Computed values

crystal  space group  system  theory  result
cubic LiPdAl2  Fm-3m, no. 225  -  r2SCAN  resistivity ρ at 300 K 5.8 μΩ-cm
tetragonal SrAlHO2  P4/mmm, no. 123  -  r2SCAN  heat of formation -2.46 eV atom⁻¹
ThP2O7  P212121  -  r2SCAN  static ε_r 6.8
cubic Li2NiGa  F-43m, no. 216  -  PBEsol  average volume per atom 12.2 Å³/atom
orthorhombic Lu2PtO4  Cmce, no. 64  temperature: 300  Boltzmann equation in r2SCAN  lattice thermal conductivity (κ_xx + κ_yy + κ_zz)/3 at 300 K in r2SCAN 17.2 W/mK; smallest eigenvalue of the κ_L tensor at 300 K (r2SCAN-BTE) 8.26 W/mK; ratio of largest to smallest principal lattice thermal conductivity at 300 K from the phonon Boltzmann equation at the r²SCAN level 2.72; mean fractional phonon linewidth at T = 300 K from r²SCAN Boltzmann transport calculations 1.1 %; Wigner coherence term as a fraction of the total lattice thermal conductivity at 300 K (r2SCAN, Boltzmann transport) 2 %
ErGeNbO6  P312  -  PET-OMat, quasi-harmonic to first order, on a structure that the potential relaxed and DFT didn't  α_c (300 K, MLIP) 11.3 ppm/°C
NaBi3O4I2  Cm  -  HSE06  heat of formation -1.16 eV atom⁻¹
trigonal Pb2Sn  P-3m1, no. 164  -  r2SCAN  average volume per atom 30.1 Å³/atom
trigonal Zr3Os2Pt  P-3m1, no. 164  -  PBE  theoretical density 13.00 g/cm^3; energy above the convex hull of competing phases 117 meV per atom; cohesive energy (E_coh) 7.44 eV atom⁻¹; N(E_F) 0.70 per eV per atom
orthorhombic KRa2LaO4  Cmmm, no. 65  -  GW (G₀W₀@r2SCAN)  computed energy band gap 4.33 eV
La2Ir3Ge  R-3m  -  PBE  average volume per atom 19.4 Å³/atom
tetragonal Cs2MnSnCl6  P4/mbm, no. 127  -  HSE06  computed energy band gap 2.52 eV
LaPt2CdIn  I-4m2  -  PBEsol  computed energy band gap 0.00 eV
La2ZnSnO6  R-3  -  r2SCAN  optical dielectric constant calculated with r2SCAN 4.57
monoclinic TlIBrF  P21/m, no. 11  -  r2SCAN+rVV10  lowest zone-centre optical mode frequency 22 cm-1; top of the phonon spectrum at Γ with the LO–TO correction applied 372 cm-1
cubic K3NaCl4  Pm-3m, no. 221  -  r2SCAN  theoretical density 2.00 g/cm^3; energy above the convex hull of competing phases 34 meV per atom; cohesive energy (E_coh) 3.27 eV atom⁻¹